DFT results

Crystal & Space group & System & Theory & Remark & Result \\
\hline
monoclinic CrFe₂Pd₈ (100) & #12 & 13.2 Å film & DFT (r2SCAN) & not the ground state & surface energy per unit area 1.90 J/m² \\
triclinic Ga₇Al₃ & #2 & neutral gallium-site vacancy (V_Ga) (site 1 of 4), 30-atom cell, Ga-rich & r²SCAN+D4+SOC & doubtful: it includes the strain energy of another functional's geometry & formation energy E_f -0.01 eV \\
Nb3MoS7Se & R3m & - & r²SCAN+rVV10 & - & a-axis lattice constant 3.317 Å; unit-cell edge length c 73.36 Å \\
Ti2TaNbRu2Al10 & I4/mmm & - & hybrid DFT (HSE06) & - & atomic volume 15.3 Å³/atom \\
Ti2Pt2Se7Te & Pm & Fe substituting for Pt (next to 5 Se and 1 Te), 1 in 4 & PET-OMat-S (machine-learned potential) & doubtful: it includes the strain energy of another functional's geometry & substitution energy 0.64 eV \\
Ti3Ta4NbC4 & P3m1 & neutral Ti-on-Ta antisite (site 3 of 4), 48-atom cell, from the pure elements & PET-OMAD-S (machine-learned potential) & - & formation energy E_f -0.17 eV \\
orthorhombic In₆NP₅ & #25 & neutral interstitial nitrogen (Nᵢ), 24-atom cell & DFT (r2SCAN) & - & maximum host-atom displacement Δr_max 0.634 Å \\
Ca2BiAs & P4/mmm & - & DFT (r2SCAN) & - & ΔEf -0.98 eV/atom \\
orthorhombic LuCoH₃ & #63 & - & HISS & - & DOS within ~0.4 eV of EF 0.086 states/eV per atom \\
orthorhombic K₃RbGe₂I₈ & #38 & - & DFT (r2SCAN) & - & hole eff. mass (directional harmonic avg.) 0.127 m₀ \\
rhombohedral SrThCl₆ (10-10) & #148 & 9.8 Å film & DFT (r2SCAN) & - & ionization potential (IP) 7.03 eV \\
rhombohedral B₇P₂As₃Sb₂ & #160 & nickel atom occupying a boron lattice site (Ni_B) (next to 1 As and 3 P), 1 in 28 & DFT (PBEsol) & doubtful: the moment doesn't fit the electron count, so bands are partly filled on this k-mesh & total spin moment ms of the cell 0.625 μ_B; largest on-site spin moment 0.214 μ_B \\
V3FeMn2Ge2N2 & Fmm2 & - & DFT (r2SCAN) & doubtful: it includes the strain energy of another functional's geometry & mixing enthalpy with respect to I4/mcm Fe₂MnGeN and I4/mcm V₂MnGeN 1.664 meV atom⁻¹ \\
tetragonal Ba₃Mg₂ & #123 & - & OFR2 & doubtful: it includes the strain energy of another functional's geometry & ΔEf -0.04 eV/atom \\
orthorhombic NbWIr₃Co₃ & #38 & - & HSEsol & - & DOS within ~0.4 eV of EF 0.282 states/eV per atom; electron spin polarization in an energy window around EF 4.93 %; largest on-site spin moment 1.755 μ_B \\
tetragonal Pt₂PdNi₆ & #136 & - & PBEsol+DMFT & - & largest long-lived d-shell local moment in the paramagnetic state 0.385 μ_B; maximum short-time (τ = 0) d-shell moment 1.058 μ_B \\
orthorhombic SnZnCrSe₄ & #74 & antimony atom occupying a tin lattice site (Sb_Sn), 1 in 4 & DFT (r2SCAN) & - & DOS within ~0.4 eV of EF 0.322 states/eV per atom; electron spin polarization in an energy window around EF 35.44 %; total spin moment ms of the cell 12.1 μ_B; largest on-site spin moment 3.222 μ_B \\
TaPd & P4/mmm & neutral Pd vacancy, 32-atom cell, Ta-rich & PET-OMat-S (machine-learned potential) & - & formation energy E_f 2.22 eV \\
Pt2Pd4B & Fddd & - & DFT (r2SCAN) & - & DOS within ~0.4 eV of EF 0.913 states/eV per atom \\
monoclinic SrCa₂PbTe₄ & #10 & neutral hydrogen at an interstitial site (Hᵢ), 32-atom cell & DFT (LDA) & - & calculated maximum bandgap in the neighbourhood of the Fermi energy 0.746 eV; calculated electronic gap between occupied and empty levels 0.035 eV \\
ScOCl & - & nanosheet & HISS & - & CBM depth below vacuum 3.04 eV \\
CaAg₂In & - & thin film exposing the (10-10) face, about 8 Å thick (on the ordered crystal's own axes), with Cu for the outermost Ag & DFT (r2SCAN) & - & WF 3.22 eV \\
tetragonal Mg₂LaPd₂ & #139 & - & PET-OMat-S (machine-learned potential) & - & stiffness matrix element C44 12.33 GPa; Poisson's ratio (Hill) 0.394; aggregate compressional wave velocity VP 3.805 km s⁻¹; vt (polycrystal) 1.590 km s⁻¹; Debye temperature from elastic constants 191.6 K \\
monoclinic RhMnSe₄ & #10 & - & rev-vdW-DF2 & - & DOS within ~0.2 eV of EF 0.475 states/eV per atom; electron spin polarization in an energy window around EF 1.13 %; largest on-site spin moment 2.892 μ_B \\